At the DFT (PBEsol) level, intermetallic SrCuGa2Sn [Imm2] (constrained to the SrAuGa2Sn lattice) shows a mean NN distance of 2.713 Å and a mean bond length between the Cu site and its 5 nearest neighbours of 2.599 Å. At the r2SCAN meta-GGA level, chalcopyrite ZnGeAs2 (+3.6% equibiaxial strain in (001), other strain components zero) shows a mean NN distance of 2.499 Å, a shortest Ge–X distance (X in the first shell) of 2.492 Å and a distance from germanium to the furthest atom in its first coordination sphere of 2.492 Å. At the r2SCAN meta-GGA level, ordered AlP0.4As0.4Sb0.2 [I-4m2] (constrained to the Ga5P2As2Sb lattice) shows a mean NN distance of 2.438 Å and a mean bond length between the Al site and its 4 nearest neighbours of 2.459 Å. According to r2SCAN meta-GGA, CsCl-type PdIn (uniaxial ε_[110] = +1.6%, ε⊥ = 0) has a mean NN distance of 2.829 Å, a shortest In–X distance (X in the first shell) of 2.829 Å and a distance from indium to the furthest atom in its first coordination sphere of 2.859 Å.